beta-silicon nitride, substitutional sulfur on the nitrogen site, charge -2, spin 1/2, on the N site with 3 Si at a mean 1.74 Å, about C1 symmetry, nucleus: N with 3 Si at 1.71 to 1.80 Å, 1.8 Å from the atom with the most spin
functional: DD-PBE0 on HSE06 geometries
remark: this charge is never the stable one
isotropic part of the nitrogen-14 hyperfine tensor: 44.5 MHz
axial part b of the ¹⁴N hyperfine interaction (A∥ = a_iso + 2b): 3.04 MHz
¹⁴N nuclear quadrupole coupling constant: -2.38 MHz
spin density integrated over the atom's Voronoi cell: 0.076 electrons